We ran RPBE//rev-vdW-DF2 on the (101) surface of Mo5Si3 (I4/mcm) (outer planes as cut: Si/Mo/Mo/Si at depths of 0.0/0.4/1.1/1.5 Å, axes: 9.7 × 9.7 × 4.9 Å) (remark: not checked against measurements) and found that its workfunction is 4.2 eV.

When the Σ9 (221)[1-10] symmetric tilt grain boundary in bcc Nb is calculated with RPBE (remark: not checked against measurements), the work of separation of the interface is 3.12 J m⁻².

We ran RPBE//r²SCAN+rVV10 on the etch step (*Si)GeCl3 + Cl2(g) → *SiCl + GeCl4(g) (Cl2 breaking the last Ge-Si back bond; once the site has reacted with 2 Cl2; Ge in place of the reacting Si atom) on Si(100)-(2×1), with one Cl on each dimer atom (1.18 nm² cell) (remark: not checked against measurements; includes the strain of a crowded layer) and found that its E<sub>rxn</sub>, isolated reactants to isolated products is -4.61 eV.

We ran rev-vdW-DF2 with HSE06 band edges on an In<sub>Hf</sub> center in monoclinic HfO<sub>2</sub> (with the pure elements as reservoirs) (remark: not checked against measurements) and found that its formation energy (E<sub>F</sub> = E<sub>g</sub>/2) is 6.26 eV and its most stable charge state with the Fermi level at midgap is -1 e.

We ran rev-vdW-DF2 on scission of chemisorbed CH<sub>2</sub>OH into adsorbed CH<sub>2</sub> and adsorbed OH on CsCl-type RuSi(110) with Ru/Si termination and found that its d(C–O) at the transition state for the bond being cleaved is 2.02 Å, its magnitude of the TS imaginary frequency with the slab atoms held fixed is 289 1/cm, its net charge on the adsorbate at the saddle point (Bader partitioning) is -0.69 e and its zero-point vibrational energy correction to the forward reaction barrier is -0.08 eV.

We ran transition-state theory on r²SCAN+rVV10 on the reaction Mo(cht)(CO)3 → C10H7MoO3* + H* (by C-H scission; Mo(cht)(CO)3 = tricarbonyl(cycloheptatriene)molybdenum) at a full inhibitor layer of aniline (bound by aniline → C6H6N* + ½ H2; 2.0 per nm²), less one molecule per cell, on bare tungsten(110) (1.48 nm² cell, gas at 10 Pa) (remark: not checked against measurements; with estimated vibrations) and found that its Arrhenius activation energy for reaction from the adsorbed state (250 °C) is 0.23 eV, its log10(A / s⁻¹) for the reaction from the adsorbed state at 250 °C is 13.1, its log10 of the rate constant from the adsorbed state in s⁻¹ at 250 °C is 10.9, its base-10 logarithm of the reverse rate coefficient in s⁻¹ at 250 °C is 3.5 and its log10 of the reaction probability per impingement at T = 250 °C is 0.0.

When the V<sub>Si</sub>–P<sub>Si</sub> complex in β-N<sub>4</sub>Si<sub>3</sub> (P6<sub>3</sub>/m) (charge -3, Cs symmetry, local vibrational mode: the 2nd highest of 3 found about its light atoms, mostly of atoms other than the defect's P, in a phonon gap) is calculated with r²SCAN (remark: its lab check passed, but had no case like this; further local modes may be missing), the wave number within the harmonic approximation is 786 1/cm.

When breakdown of CNH already adsorbed on Si-terminated TaSi<sub>2</sub>(10-12) into NH* and adsorbed C is calculated with rev-vdW-DF2 (remark: this method missed its lab check; the barrier may be far too high, as the path may not begin at the reactant's lowest pose), the activation barrier relative to the adsorbed reactant is 1.15 eV.

When an isolated neutral S–Pb atom pair (lowest electronic state found, relative to the separate atoms) is calculated with scalar-relativistic r²SCAN (remark: not checked against measurements), the interaction energy ΔE<sub>int</sub> at 0.3 Å is 7717.8 eV, the interaction energy ΔE<sub>int</sub> at 0.35 Å is 5216.9 eV, the interaction energy ΔE<sub>int</sub> at 0.4 Å is 3637.1 eV, the interaction energy ΔE<sub>int</sub> at 0.45 Å is 2593.0 eV, the interaction energy ΔE<sub>int</sub> at 0.5 Å is 1893.1 eV and the interaction energy ΔE<sub>int</sub> at 0.6 Å is 1078.1 eV.

When H loss from CH<sub>2</sub>CHC* to give CHCHC* and H* on the Si-terminated (210) facet of TiSi (axis convention b < c < a) is calculated with r²SCAN+rVV10//rev-vdW-DF2 (remark: not checked against measurements), the energy of reaction with all species adsorbed separately is 0.13 eV.

When an isolated neutral Sr–Au atom pair (lowest electronic state found, relative to the separate atoms) is calculated with scalar-relativistic LDA (remark: not checked against measurements), the interaction energy ΔE<sub>int</sub> at 0.35 Å is 10152.4 eV, the interaction energy ΔE<sub>int</sub> at 0.4 Å is 6995.3 eV, the interaction energy ΔE<sub>int</sub> at 0.45 Å is 4913.4 eV, the interaction energy ΔE<sub>int</sub> at 0.5 Å is 3486.3 eV, the interaction energy ΔE<sub>int</sub> at 0.6 Å is 1875.6 eV and the interaction energy ΔE<sub>int</sub> at 0.7 Å is 1090.6 eV.

We ran rev-vdW-DF2 on the reaction Ru(tmm)(CO)* → Ru(CO)* + tmm* on Al-terminated RuAl(100) (tmm: trimethylenemethane) (remark: this method puts whole depositions too far uphill) and found that its energy of reaction with all species adsorbed separately is 0.08 eV.

When gaseous AuCl(NH3)⁺ (doublet, cation of: amminechlorogold) is calculated with ωB97X-D3(BJ), the energy of zero-point vibrations is 1.079 eV, the lowest vibrational frequency in the harmonic approximation is 72 1/cm and the highest harmonic frequency ω<sub>max</sub> is 3586 1/cm.

When the surface reaction NCCN_ads → CCN_ads + N_ads on single-crystal Ir(111) is calculated with harmonic transition-state theory on r²SCAN+rVV10//rev-vdW-DF2 (remark: the same calculation in rev-vdW-DF2 missed its lab check on barriers), the 200 °C forward rate constant, log10(k/s⁻¹) is 4.2, the 300 °C forward rate constant, log10(k/s⁻¹) is 5.7, the 400 °C forward rate constant, log10(k/s⁻¹) is 6.8 and the log10 k<sub>b</sub> (s⁻¹ per site, unit coverages) at 300 °C is -4.9.

We ran DD-r²SCAN on a Ge<sub>N</sub> center in wurtzite AlN (net spin 1 μB at charge +4 and 2 μB at charge +3) (remark: one charge is never the lowest (negative U); an unsure charge correction; such values missed their lab check) and found that its PL FWHM (0 K, electron capture, initial charge +4) is 0.56 eV.

When the dissociation of gaseous MoF<sub>5</sub>⁺ into MoF<sub>4</sub> and F⁺ is calculated with ωB97M-V//ωB97X-D3(BJ) (remark: not checked against measurements), the dissociation energy (T = 0 K) is 11.15 eV.

When substitutional F at the O site in a-InGaZnO with In:Ga:Zn = 1:3:6 (at an O site originally bonded to In at 2.12 Å, Zn at 2.15 Å, In at 2.29 Å, In at 2.41 Å, Fermi level at the conduction band minimum, against ½F2 and ½O2) is calculated with DD-PBE0 (remark: a learned potential made the glass; not checked against measurements; one site in one model), the energy required to form the defect in charge state +1 is -0.72 eV and the energy required to form the defect in charge state -1 is -1.01 eV.

When RhTi<sub>2</sub> (I4/mmm) is calculated with r²SCAN+SOC + Boltzmann transport (remark: the same calculation in r2SCAN missed its lab check), the electron-phonon resistivity at 295 K along [100] is 8.11 μΩ cm, the phonon-limited electrical resistivity along c at 295 K is 15.9 μΩ cm and the phonon-limited electrical resistivity at 295 K, averaged over directions is 9.70 μΩ cm.

We ran rev-vdW-DF2 with spin-orbit coupling on a 4 ML MoSe<sub>2</sub> film with layer sequence (AbA)(BcB)(CaC)(AcA) (sites lettered from the bottom, anions in capitals) (remark: not checked against measurements) and found that its proportion of the conduction-band-edge state localised in layer 1 from the bottom is 26 %, its proportion of the conduction-band-edge state localised in layer 2 from the bottom is 39 %, its proportion of the conduction-band-edge state localised in layer 3 from the bottom is 25 % and its proportion of the conduction-band-edge state localised in layer 4 from the bottom is 9 %.

When a Ga atom (bonded to 4 O; 3.86 Å from the defect) at an O vacancy holding one H (charge -1; as H on metal; the missing O was bonded to 3 In and 1 Zn; nearest metals Zn at 1.9 Å, In at 2.2 Å, In at 2.2 Å, In at 2.8 Å and Zn at 3.5 Å) in amorphous mixed oxide of indium, gallium and zinc in the atomic proportions 2:1:1 is calculated with r²SCAN (remark: such values missed their lab check; a learned potential made the glass; it may ionize in a larger cell; metals trap two of the electrons, and in HSE06 such forms are almost never as stable as charge +1), the NQCC C_Q for Ga-71 is 12.5 MHz and the electric-field-gradient (EFG) asymmetry η is 0.86.

When a freestanding (01-12)-oriented α-Al<sub>2</sub>O<sub>3</sub> (corundum structure, R-3c) film 8 cation layers thick (indexed on a 4.8 × 4.8 × 13.0 Å cell, with 1 × (O replaced by NH) on each face per 24 Å² cell) is calculated with r²SCAN+rVV10 (remark: not checked against measurements; sensitive to the arrangement of H; the k-mesh can miss a band edge), the ionisation potential averaged over the two faces is 5.79 eV, the E<sub>vac</sub> − E<sub>CBM</sub> averaged over both faces is 1.56 eV and the calculated E<sub>g</sub> (counting any surface states) is 4.2 eV.

When Al<sub>0.67</sub>Sc<sub>0.33</sub>N:B (8.33 cat%), layered hexagonal structure with the layers fixed flat (clamped to the wurtzite phase's (0001) plane at -2% biaxial strain, one quasi-random Al28Sc16B4N48 cell) is calculated with r²SCAN+rVV10, the effective coordination number around N is 2.9 and the d<sub>mean</sub>(N), bond length is 1.789 Å.

When Mn_W substitutional defect at the coincidence-site interface of tetragonal-phase WSi<sub>2</sub>(110) and Ti-terminated TiN(111) (one solute atom per 0.71 nm², matched at 4:9 surface cells, rotated by 0.2°, TiN strained by 1.2% and 0.4%) is calculated with RPBE (remark: the same calculation in r2SCAN missed its lab check; an idealized interface, with no sites tried inside the TiN; the conductor would break within itself first), the solute-induced change in the work of separation per solute atom in the Rice-Wang model, solute on the TiN side after fracture (negative = embrittling) is 1.77 eV.

We ran HSE06 on r²SCAN geometries on an O atom (bonded to 2 In, 1 Ga and 1 Zn; 2.63 Å from the defect) at interstitial H (charge -1; as H on metal; nearest metals In at 2.1 Å, In at 2.1 Å, Zn at 2.7 Å, Ga at 2.7 Å and In at 2.7 Å) in amorphous-phase InGaZnO<sub>4</sub> (remark: such values missed their lab check; a learned potential made the glass; usually not the lowest form at this charge) and found that its ¹⁷O quadrupole coupling C_Q (eQV_zz/h) is 4.53 MHz.